Computed values

Calculations on the reaction 2 N(surface) + 3/2 O2(g) → 3 O(surface) + N2(g) on rearranged form of bare β-Si3N4(0001), after replacing 2 N by 3 O at 2.0 places per nm² (simulation cell with a 1.50 nm² cross-section parallel to the surface) with HSE06//r2SCAN+rVV10 (remark: not checked against measurements; a rebuilt layer, which a real surface needn't reach; its edge-sharing tetrahedra may be unusually reactive) yield an avg. reaction energy, zero to current coverage of -11.12 eV.
With r2SCAN+rVV10, we obtain for the reaction H(surface) + HI(g) → I(surface) + H2(g) on Ge(111), with one H on each top Ge atom, after replacing 4.8 H per nm² by I (1.25 nm² cell) (remark: this method missed its lab check on metals) an avg. reaction energy, zero to current coverage of -0.94 eV and an incremental reaction energy, averaged from 2.4 per nm² up to this coverage of -0.82 eV.
With RPA@PBEsol//r2SCAN+rVV10, we obtain for the reaction Cl(surface) + HF(g) → F(surface) + HCl(g) on Si0.5Ge0.5(100)-(2×1), one Cl on each dimer atom, with 6.5 Cl nm⁻² subsequently substituted by F (simulation cell with a 1.23 nm² cross-section parallel to the surface) (remark: r2SCAN+rVV10 missed its lab check on metals; a rebuilt layer, which a real surface needn't reach; one random arrangement of the alloy) an avg. reaction energy, zero to current coverage of -0.09 eV.
With HSE06//r2SCAN+rVV10, we obtain for the reaction HF(g) → HF(surface, split or whole) on initially bare amorphous Al2O3, after adsorbing 5.4 HF per nm² (1.11 nm² cell) (remark: not checked against measurements; a rebuilt layer, which a real surface needn't reach; one patch of a glass that a learned potential made; the slab may be too thin) an avg. reaction energy, zero to current coverage of -1.58 eV and an incremental reaction energy, averaged from 2.7 per nm² up to this coverage of -0.99 eV.